crystal  theory  remark  result
reaction MoHCp2* → MoH(Cp)* + (Cp)* on Mo(111)  harmonic transition-state theory on r2SCAN+rVV10//rev-vdW-DF2  the same calculation in rev-vdW-DF2 missed its lab check on barriers; an adsorbate's ring lies on the surface, and has nearly left its metal  log10 k<sub>f</sub>(200 °C) in s⁻¹ 9.9; log10 k<sub>f</sub>(300 °C) in s⁻¹ 10.4; log10 k<sub>f</sub>(400 °C) in s⁻¹ 10.8
CH<sub>2</sub>C(CH<sub>2</sub>)NH<sub>2</sub>* → CH<sub>2</sub>C(CH<sub>2</sub>)NH* + H* on the Ni/Si-terminated NiSi(010) surface (lattice parameters b < a < c)  harmonic transition-state theory on rev-vdW-DF2  this method missed its lab check on barriers  log10 k<sub>f</sub>(200 °C) in s⁻¹ 5.6; log10 k<sub>f</sub>(300 °C) in s⁻¹ 6.9; log10 k<sub>f</sub>(400 °C) in s⁻¹ 7.7; base-10 logarithm of the per-site reverse rate constant in s⁻¹ at 300 °C and unit coverages 3.4
splitting of Al(CH<sub>3</sub>)<sub>3</sub>Cl* into co-products Al(CH<sub>3</sub>)<sub>2</sub>Cl* and CH<sub>3</sub>* on the (0001) face of ruthenium  harmonic transition-state theory on optB88-vdW//rev-vdW-DF2  the same calculation in rev-vdW-DF2 missed its lab check on barriers; a bond is so stretched that an adsorbate may be little more than its pieces  log10 k<sub>f</sub>(200 °C) in s⁻¹ 11.2; log10 k<sub>f</sub>(300 °C) in s⁻¹ 11.5; log10 k<sub>f</sub>(400 °C) in s⁻¹ 11.7
bond scission of adsorbed CH<sub>2</sub> that gives CH* and H* on rhodium (100)  harmonic transition-state theory on optB88-vdW//rev-vdW-DF2  the same calculation in rev-vdW-DF2 missed its lab check on barriers  log10 k<sub>f</sub>(200 °C) in s⁻¹ 12.9; log10 k<sub>f</sub>(300 °C) in s⁻¹ 12.9; log10 k<sub>f</sub>(400 °C) in s⁻¹ 12.9; base-10 logarithm of the per-site reverse rate constant in s⁻¹ at 300 °C and unit coverages 5.8